First-principles data

Within r2SCAN, S substituting for Cu at the (112)[1-10] symmetric tilt grain boundary in θ-CuAl2 (substituting on the most open Cu site, one solute atom per 0.83 nm²) (remark: not checked against measurements; the solute relaxes over 1 Å off that site) is found to have a segregation energy from a substitutional site in bulk CuAl2 (negative if bound) of -0.68 eV.
the gas-phase ligand exchange CoCp(CO)2 + AlH3 → CoH(CO)2 + AlH2Cp was studied in ωB97X-D3(BJ), where its transition-state entropy at 298 K and 1 bar (relative to the separated reactants, singlet path, step 2 of 2) equals -157.2 J/(mol K) and its zero-point contribution to the transition-state enthalpy (relative to the separated reactants, singlet path, step 2 of 2) equals 6.5 kJ/mol.
Within LDA + Landauer transport, Mn solute at the fcc Cu Σ3 (111)[1-10] STGB (coherent twin) (on Cu sites, solute coverage 6.02 atoms/nm²) (remark: the same calculation in r2SCAN missed its lab check on pure metals' clean boundaries; the solute hardly binds there; the solute's site lies off the boundary plane; what a magnetic solute adds depends strongly on the functional; may not be converged) is found to have a specific resistance added to the clean boundary's of 0.3 fΩ m², a specific resistance of 0.325 fΩ m², a mean electron reflection probability of 26.7 % and a Landauer conductance per area of 0.8191 ×10¹⁵ S/m².
Within ωB97M-V//ωB97X-D3(BJ), gaseous WH2F (name: fluorodihydridotungsten) (remark: the doublet is spin-contaminated, so the true gap may differ much) is found to have an electronic energy of the doublet relative to the quartet of 0.48 eV.
An O atom (neighbours Zn at 1.98 Å (which has 4 O), In at 2.04 Å (4 O), In at 2.16 Å (5 O), Zn at 2.17 Å (5 O)) in non-crystalline In–Ga–Zn oxide with [In]:[Ga]:[Zn] = 2:1:2 (defect-free melt-quenched model 1, after rearrangement to a lower-energy configuration, 1 eV broadening, energies calibrated against the measured peak of ZnO) was studied in r2SCAN with a full core hole (remark: not checked against measurements; a learned potential made the glass), where its peak cross-section of the O K-edge absorption (1st of 3 peaks) equals 0.82 Mb, its peak cross-section of the O K-edge absorption (2nd of 3 peaks) equals 1.04 Mb and its peak cross-section of the O K-edge absorption (3rd of 3 peaks) equals 0.54 Mb.
Within HSE06 ΔSCF on r2SCAN geometries, interstitial H next to interstitial H in BN (F-43m) (charge 0, atom: B with 2 H at 1.09 to 1.44 Å and 3 N at 1.54 Å, 1.1 Å from the defect) (remark: such values missed their lab check, which had only other elements) is found to have a core-level B 1s binding-energy shift (relative to the perfect crystal) of -1.55 eV.
H_i defect in amorphous Ga-Zn oxide, cation ratio Ga:Zn = 1:5 (number of atoms: 150, sample index: 6) was studied in HSE06 (remark: a learned potential made the glass; the activation energy is too high, to judge by measurements), where its long-range migration barrier from the deepest site (charge +1) equals 1.42 eV.
Within rev-vdW-DF2, CdCl2-type NiCl2 (R-3m, rhombohedral) (remark: not checked against measurements; open d shells are described poorly without a U) is found to have a harmonic free energy of formation at 200 °C (from solid Ni and Cl2 gas at 1 bar) of -0.505 eV/atom, a harmonic free energy of formation at 300 °C (from solid Ni and Cl2 gas at 1 bar) of -0.452 eV/atom and a harmonic free energy of formation at 400 °C (from solid Ni and Cl2 gas at 1 bar) of -0.401 eV/atom.
The reaction OH(surface) + 1/2 Cl2(g) → Cl(surface) + 1/2 O2(g) + 1/2 H2(g) on Si0.5Ge0.5(100), with OH on each dimer's Si and H on its Ge, on alternate sides of the row, after replacing 0.8 OH per nm² by Cl (surface unit cell of 1.23 nm²) was studied in RPBE//r2SCAN+rVV10 (remark: r2SCAN+rVV10 missed its lab check on metals; one random arrangement of the alloy), where its mean reaction energy (from zero up to this coverage) equals 1.20 eV.
Within LAK ΔSCF on r2SCAN geometries, an O atom (neighbours Ga at 1.87 Å (which has 4 O), Zn at 1.97 Å (4 O), In at 2.13 Å (5 O)) in non-crystalline In–Ga–Zn oxide with [In]:[Ga]:[Zn] = 3:1:2 (quenched structure 5, no defects) (remark: not checked against measurements; a learned potential made the glass) is found to have a core-level O 1s binding-energy shift (relative to its element's mean in the defect-free film) of -0.15 eV.
Within PBEsol, the band of the twist of BH2 bonded to two Ge (mixed with the wag of H bonded to B and Ge; one mode per cell) at the reacting site after the step B2H6(g) → BH3* + BH3(g) (at the two atoms of one dimer (bare Ge and bare Ge)) on otherwise H-covered Si(001)-2×1, with its top layer of Ge (2.4 nm² supercell) (remark: the product may have lower forms) is found to have a harmonic wavenumber of 891 cm-1.
the gas-phase dissociative electron attachment e⁻ + Rh(C5Me5)(cod) → Rh(cod)⁻ + C5Me5 (cod: 1,5-cyclooctadiene) was studied in ωB97M-V//ωB97X-D3(BJ) (remark: not checked against measurements; a ground state's spin is unsure), where its thermochemical threshold energy at 0 K equals 3.93 eV.